r²SCAN predicts that a neutral oxygen monovacancy in calcium tellurate in P2/c, monoclinic has a change of the net moment by a vacancy of 0.00 μB.

r2SCAN+rVV10 predicts that a neutral erbium monovacancy in RhEr₂Si₃ in Fmmm, orthorhombic (remark: 4f moments left out) has a change of the net moment by a vacancy of 0.00 μB.

r²SCAN predicts that a neutral sulfur monovacancy in Y₃AsS₃ in I4₁32, cubic has a change of the net moment by a vacancy of 1.01 μB.

r²SCAN predicts that a neutral copper monovacancy in Au₃CuTa₈ in Pmmm, orthorhombic has a change of the net moment by a vacancy of 0.00 μB.

r²SCAN gives a neutral sulfur monovacancy in ThCuLuS₄ in P4₁22, tetragonal a change of the net moment by a vacancy of 0.98 μB.

r²SCAN gives a neutral O vacancy in Li6Zn6SbO4(AsO4)5 in P1 a change of the net moment by a vacancy of 0.00 μB.

r²SCAN gives a neutral zirconium monovacancy in PdZrSi in Pnma, orthorhombic a change of the net moment by a vacancy of 0.00 μB.

r²SCAN gives a neutral tellurium monovacancy in Ca₄SiTe₂ in Pnma, orthorhombic a change of the net moment by a vacancy of 0.00 μB.